Computed values

According to r2SCAN, the Sc-Nb-Co-Bi compound ScNbCo2Bi2 (Pmn21, no. 31) has a ΔEf of -0.27 eV atom⁻¹. At the r2SCAN level, the Ca-Ag-Zn compound CaAgZn2 (Cmcm, no. 63) shows an absorption cross section per unit volume of a small sphere in water from 400 to 700 nm of 22 μm²/μm³ and an absorption cross section per unit volume of a small sphere in water from 700 to 1350 nm of 3.5 μm²/μm³. At the r2SCAN level, IrGeAs (P21/c, no. 14) shows an elastic tensor component C44 of 146 GPa, an elastic tensor component C55 of 138 GPa, an elastic tensor component C66 of 66.0 GPa, an elastic tensor component C15 of 0.7 GPa, an elastic tensor component C25 of 0.0 GPa and an elastic tensor component C35 of 0.2 GPa. At the r2SCAN+rVV10 level, C12H11BrN2O2S (P-1) shows a N 2p electron count per atom (filled states) of 3.5, a N 2p-band center vs. VBM (occupied states) of -6.64 eV, a S 3p electron count per atom (filled states) of 3.6, a S 3p-band center vs. VBM (occupied states) of -3.84 eV, a Br 4p electron count per atom (filled states) of 5.7 and a Br 4p-band center vs. VBM (occupied states) of -0.81 eV.